Calculated properties

1. C_Si substitutional defect near the SiO2-on-4H-SiC polar-face interfaces (model 3), within the 4H-SiC layer, 1.6 Å from its C-polar (000-1) face adjoining SiO2 at interface 2, site bonded to 4 C: HISS (remark: one site in one model; a metastable level in HSE06; includes a wider rearrangement of the stack; the same calculation in HSE06 missed its lab check) transition level above valence band of 4H-SiC (-1/-2) 3.40 eV